First-principles data

Calculations on half-Heusler YNiBi (space group F-43m) (+3% biaxial strain in the (001) plane) with revPBE yield a V/N of 24.0 Å3/atom.

With DFT-PBE, we obtain for In₂GaAlO₆ (space group R3, rhombohedral) (ε_biax = +0.8% in the (0001) plane) a calculated VBM–CBM gap of 1.91 eV.

With DFT-PBE, we obtain for Sr₄Te₃Se (space group Pm-3m, cubic) an E_f of -1.80 eV atom⁻¹.

With DFT-PBEsol, we obtain for Ni₃Al₄ (space group C2/m, monoclinic) an a-axis lattice constant of 11.29 Å, a lattice parameter b of 3.841 Å, a c lattice constant of 4.751 Å, a density ρ of 4.806 g/cm3, an average nearest-neighbor distance of 2.392 Å and a lattice angle β of the conventional cell of 107.7 deg.